With DFT (PBEsol), we obtain for a neutral antimony vacancy defect (site 2 of 2) in trigonal Ga6P3AsSb2 (No. 156) (36-atom cell) (remark: doubtful: two programs disagree under PBEsol) a total spin magnetic moment of the cell of 0.344 μB. Calculations on a neutral F interstitial in MnTe2S6 (C2/m) (27-atom cell) with DFT-LDA yield a total spin magnetic moment of the cell of 10 μB and a maximum atom-resolved spin moment of 3.812 μB. Calculations on Sn substituting for V in AlVO4 (C2/m) (1 in 6) with TASK yield a total spin magnetic moment of the cell of 1 μB and a maximum atom-resolved spin moment of 0.649 μB. Calculations on a neutral aluminum-on-zinc antisite in orthorhombic ZnCrAlS4 (No. 74) (28-atom cell) with DFT (PBEsol) (remark: doubtful: the moment doesn't fit the electron count, so bands are partly filled on this k-mesh) yield a total spin magnetic moment of the cell of 11.18 μB and a maximum atom-resolved spin moment of 2.621 μB. With r2SCAN+rVV10, we obtain for Mo substituting for Re (7-fold site) in ReI3 (P21/m) (1 in 6) a total spin magnetic moment of the cell of 1 μB and a maximum atom-resolved spin moment of 0.382 μB. Calculations on a cerium dopant on a scandium site in hexagonal delafossite ScCuO2 (1 in 8) with HLE16 yield a total spin magnetic moment of the cell of 1.003 μB and a maximum atom-resolved spin moment of 1.101 μB. Calculations on a gallium dopant on a germanium site in tetragonal Ba2FeGe2O7 (No. 113) (1 in 8) with r2SCAN+rVV10 yield a total spin magnetic moment of the cell of 17 μB and a maximum atom-resolved spin moment of 3.571 μB. With DFT (PBEsol), we obtain for a vanadium dopant on a tellurium site in monoclinic KTeOF3 (No. 4) (1 in 4) a total spin magnetic moment of the cell of 1 μB and a maximum atom-resolved spin moment of 0.737 μB. With DFT (r2SCAN), we obtain for a manganese dopant on a titanium site in tialite (Al2TiO5) (1 in 6) a total spin magnetic moment of the cell of 3 μB and a maximum atom-resolved spin moment of 2.559 μB. Calculations on F substituting for O (next to 1 Mo and 2 Ni) in wolframite-type NiMoO4 (P2/c) (1 in 16) with vdW-DF2 (remark: not the ground state) yield a total spin magnetic moment of the cell of 7 μB and a maximum atom-resolved spin moment of 1.446 μB. Calculations on a rubidium dopant on a cesium site in cubic Cs2RuCl6 (No. 225) (1 in 8) with DFT (r2SCAN) yield a total spin magnetic moment of the cell of 8 μB. With r2SCAN+rVV10, we obtain for Se substituting for Br (next to 5 Cs and 1 Rb) in Cs3RbBr4 (Cmmm) (1 in 16) a total spin magnetic moment of the cell of 1 μB and a maximum atom-resolved spin moment of 0.857 μB.